Compound & Symmetry & System & Theory & Remark & Result \\
\hline
clean (111) surface of copper & - & O atom (bonded to 2 O) of intact adsorbed O3, coverage 1.14 per nm² & RPBE ΔSCF on r2SCAN+rVV10 geometries & at best metastable, as a reacted form is lower & oxygen 1s electron binding energy below the Fermi level after calibration against a single experimental peak 532.22 eV \\
Li in place of Al at the 180° domain wall on (11-20) in wurtzite AlN & - & the armchair inversion boundary, charge -2, one defect per 107 Å² of wall, wall moving held flat & LDA on r2SCAN+rVV10 geometries & not checked against measurements & domain-wall motion barrier without the defect, for the same wall area 1.946 eV \\
iridium monosilicide & Pnma, no. 62 & Si randomly substituted for Ir, 6.0 per 100 lattice sites, or 12% of the Ir sites & DFT (PBEsol) & a cell changed shape, which a film might not allow & ρ$_{calc}$ 11.6 g/cm3; volume change relative to the perfect crystal with the same number of lattice sites (uncertainty at least 0.5 percentage points) 2.1 % \\
gaseous Ge(OH)(hfac) & - & name: (hexafluoroacetylacetonato)(hydroxo)germanium & ωB97M-V//ωB97X-D3(BJ) & not checked against measurements & ionisation energy (vertical) 9.95 eV; adiabatic ionisation potential (AIP) 9.14 eV; EA (vertical) 1.44 eV; EA (adiabatic) 2.17 eV; anion vertical electron detachment energy (VEDE) 2.78 eV \\
single-silanol-terminated (101) surface of α-cristobalite SiO$_2$ with a hydroxyl density of 4.9 nm⁻² & - & etch step (*O)3Si(CH3) + H2O(g) → (*O)2Si(CH3)(OH) + *OH (H2O breaking the Si-O back bond), 1.63 nm² cell & RPBE//r2SCAN+rVV10 & not checked against measurements & reactant adsorption energy (negative if bound) -0.26 eV; energy of the product state with respect to the non-interacting reactants 0.40 eV; reaction energy from separated reactants to product at the most favorable site found 0.35 eV \\
H loss from CH$_3$CH$_2$CH$_2$* to give CH$_3$CH$_2$CH* and H* on the Si-terminated (210) facet of HfSi (axis convention b < c < a) & - & - & harmonic transition-state theory on optB88-vdW//rev-vdW-DF2 & the same calculation in rev-vdW-DF2 missed its lab check on barriers & log10 of the rate constant of the forward reaction in s⁻¹ at 200 °C 5.7; log10 of the rate constant of the forward reaction in s⁻¹ at 300 °C 6.9; log10 of the rate constant of the forward reaction in s⁻¹ at 400 °C 7.8; log10(k$_{rev}$/s⁻¹) at 300 °C, per site at unit coverages 3.6 \\
the reaction MoO2(acac)2(g) + 1/2 CH3OH(g) → Mo(s) + 4 CH3CHO(g) + 5/2 CO(g) & - & acac: acetylacetonate & r2SCAN+rVV10//rev-vdW-DF2 & this method missed its lab check, putting depositions too far uphill & electronic energy of reaction 6.75 eV; reaction free energy ΔG(T = 200 °C, p$_i$ = 1 bar for each gas) 2.27 eV; reaction free energy ΔG(T = 300 °C, p$_i$ = 1 bar for each gas) 1.43 eV; reaction free energy ΔG(T = 400 °C, p$_i$ = 1 bar for each gas) 0.61 eV \\
cleavage of the SnH$_2$(OH)–H bond in gas-phase SnH$_3$(OH) & - & - & PBE0-D3(BJ)//ωB97X-D3(BJ) & not checked against measurements & BDE(0 K) 3.02 eV \\